1. Mg-Ni-Pd-Ga compound Mg₃NiPd₂Ga₃ (P6̄2m, #189): GGA-PBEsol energy of formation -0.51 eV/atom
2. silver chloride (AgCl) (P4₂/mnm, #136), (100) surface, 14.1 Å thick layer: HSE computed band gap 2.46 eV; vs expt.: bulk AgCl (Fm-3m): band gap = 3.2 eV (298 K)
3. ordered LaAl₀.₂₅Ga₀.₇₅O₃ (P1̄, #2): HISS volume 11.4 Å³/atom
4. silver tin manganese telluride (AgSnMnTe₃) (P2₁/m, #11): GGA-PBEsol shortest distance between two atoms 2.718 Å
5. lanthanum lutetium oxide (LaLuO₃) (P3m1, #156), (112̄0) surface, 3.7 Å thick layer: AM05 ionization energy 4.25 eV
6. NbMo3S4Se4 (Pmm2): r²SCAN density of states within about 0.4 eV of the Fermi level 0.317 states/eV per atom
7. In3Ga2As3PSb (Cm): MS0 (remark: doubtful: it includes the strain energy of another functional's geometry) energy of mixing from In3Ga2P4Sb and In3Ga2As4Sb in the R3m structure 9.713 meV/atom
8. In2Ga4P3As3 (P-4m2), neutral H interstitial, 24-atom cell: mBEEF net spin moment of the cell 1 μB, largest spin moment on one atom 0.228 μB
9. gold aluminum phosphide (Au₄AlP₁₀) (R3m, #160), neutral antisite Al on the Au sublattice (AlAu) (4-fold site), 30-site supercell, all Δμ = 0 relative to the elemental phases: rMS-RPBEl (remark: doubtful: it includes the strain energy of another functional's geometry) defect formation energy 0.14 eV
10. chalcopyrite AgAlS₂, neutral Al vacancy (VAl), 40-atom host supercell: HSE computed gap between filled and empty levels 0.313 eV
11. Hf-Cu-Zn compound Hf₂CuZn₆ (P3̄m1, #164), (0001) surface, 11.1 Å thick layer: HSE computed band gap 0.00 eV
12. titanium gallium carbide (Ti₃GaC) (Cmcm, #63): r²SCAN+D3(BJ)-ATM computed band gap 0.00 eV